Calculated properties

With r2SCAN+rVV10, we obtain for a free-standing (101) slab of polar orthorhombic (Pca21) Hf0.5Zr0.5O2 with 6 cation layers (polar axis: c, ordering: alternate Hf/Zr planes, supercell: 1×2, O²⁻ transferred from negative to positive face: 1 per 74 Å²) (remark: not checked against measurements) a tensile (+) or compressive (−) surface stress along the cell's 5.04 Å axis of -1.57 N/m, a surface stress ⊥ 5.04 Å cell edge (+ tensile, − compressive) of 4.00 N/m and a magnitude of the surface shear stress along the 5.04 Å cell edge of 0.53 N/m.
Calculations on an isolated slab with 8 metal-atom layers built from bulk Fm-3m HfO2 in the (100) orientation (unpassivated, symmetry enforced) with r2SCAN+rVV10 (remark: not checked against measurements; keeps its phase only while its symmetry is held) yield a tensile (+) or compressive (−) surface stress along the cell's 5.04 Å axis of -7.11 N/m, a surface stress ⊥ 5.04 Å cell edge (+ tensile, − compressive) of -0.92 N/m and a magnitude of the surface shear stress along the 5.04 Å cell edge of 0.00 N/m.